Computed values

crystal & system & functional & remark & energy of the most strongly bound state found relative to the separated reactants [eV] \\
\hline
α-AlF3(01-12) at its fivefold site & ligand transfer F* + GaCl3 → Cl* + GaFCl2, which hands Cl to a top Al atom (originally bonded to 5 F), 1.92 nm² cell & RPBE//r2SCAN+rVV10 & not checked against measurements & -0.28 \\